DFT results

Task: estimate the r2SCAN meta-GGA result for the Nb4Rh(0001) surface (space group R-3m) (slab thickness = 13.8 Å).
Answer: electronic density of states near the Fermi level (within about 0.2 eV) 0.929 states/eV per atom

Task: estimate the r2SCAN+SOC result for the BaInP(100) surface (space group P4/nmm) (slab thickness = 11.3 Å).
Answer: electronic density of states near the Fermi level (within about 0.2 eV) 0.290 states/eV per atom

Task: estimate the HSE06 hybrid DFT result for the (10-10) surface of Mg2HfPt3 (space group P-3m1) (7.9 Å film).
Answer: electronic density of states near the Fermi level (within about 0.2 eV) 0.358 states/eV per atom

Task: estimate the BEEF-vdW result for a (110)-oriented slab of ScHfZn2 (roughly 9 Å in thickness, outermost Hf sites occupied by Y).
Answer: electronic density of states near the Fermi level (within about 0.2 eV) 1.053 states/eV per atom

Task: estimate the DFT-LDA result for the V5WRu4(101) surface (space group P4/mmm) (slab thickness = 11.7 Å).
Answer: electronic density of states near the Fermi level (within about 0.2 eV) 1.092 states/eV per atom

Task: estimate the HSE06 hybrid DFT result for a (100) film of Ti2Nb3Ru5 (about 13 Å thick ({211} on the underlying cubic axes), with Co for the outermost Ru).
Answer: electronic density of states near the Fermi level (within about 0.2 eV) 0.407 states/eV per atom

Task: estimate the BEEF-vdW result for the (11-20) surface of CaIrGaAl (space group R3m) (12.8 Å film).
Answer: electronic density of states near the Fermi level (within about 0.2 eV) 0.473 states/eV per atom

Q: What does r2SCAN+rVV10 give for the (100) surface of NbNiSi (space group P4/nmm) (3.5 Å film)?
A: The electronic density of states near the Fermi level (within about 0.2 eV) is 0.761 states/eV per atom.

Q: What does r2SCAN meta-GGA give for RuTlTeO6 (space group P312)?
A: The electronic density of states near the Fermi level (within about 0.2 eV) is 0.240 states/eV per atom, the electron spin polarization in an energy window around E_F is -40.48 % and the largest local magnetic moment (spin contribution) is 1.253 μ_B.

Q: What does HSEsol give for the MnP-type RhSb(001) surface (slab thickness = 9.5 Å)?
A: The electronic density of states near the Fermi level (within about 0.2 eV) is 0.290 states/eV per atom.

Task: estimate the N12 result for RhPt5Pd4 (space group P4/mmm).
Answer: electronic density of states near the Fermi level (within about 0.2 eV) 1.901 states/eV per atom

Q: What does HSE06 hybrid DFT give for ZrVGe (space group I4/mmm)?
A: The electronic density of states near the Fermi level (within about 0.2 eV) is 0.402 states/eV per atom.